Bi$_4$Na$_2$O$_7$ (C2/c, #15), (110) face by r2SCAN -> ionization potential (IP) 5.3 eV
NbGeAs (P4/nmm, #129), (001) face by r2SCAN -> γ$_{surf}$ 1.0 J/m^2
Cu$_2$SiSe$_3$ (Cc, #9), gap: own, wavelength: 589, thickness: 500 by r²SCAN with independent particles and r²SCANh's gap, at long wavelengths -> long-wavelength refractive index (IPA) 2.978, long-wavelength birefringence in the independent-particle approximation 0.125
A15 BiNb$_3$ by r²SCAN+rVV10 -> shear elastic modulus 73 GPa, Young's modulus E 192 GPa
ordered MoAs$_{1.5}$P$_{0.5}$ (Cm, #8), gap: HSE06, wavelength: 365, period: 100, width: 30, height: 200 by Meep, on r²SCAN (remark: a lower bound) -> extinction ratio of the wire-grid polarizer at 365 nm 66.5 dB
Hf4GaN2 (P63/mmc) by r²SCAN, with independent particles -> film extinction coefficient at 365 nm 2.42, film RI at 365 nm 2.31
ZnBaSb$_2$ (Pnma, #62), (101) face by r2SCAN -> γ$_{surf}$ 0.5 J/m^2
HgAg$_2$SiSe$_4$ (I-4, #82) by r2SCAN -> V/N 26 Å³ per atom
Bi$_3$Ba (Pm-3m, #221), (211) face by r²SCAN+rVV10 -> γ$_{surf}$ 0.5 J/m^2
TmIrSn (P-62m) by r2SCAN -> V/N 20 Å³ per atom
Zn$_2$Cu$_3$Ca (Cmmm, #65), spin-orbit: if heavy by r2SCAN -> electrical resistivity of a square nanowire 8 nm wide at 300 K (r2SCAN, with any SOC correction) 12.1 micro-ohm cm
TiAlFeO$_5$ (Cmc2$_1$, #36) by r²SCAN+U with the gap of HSE06, with independent particles -> film extinction coefficient at 248 nm 0.63, film RI at 248 nm 2.70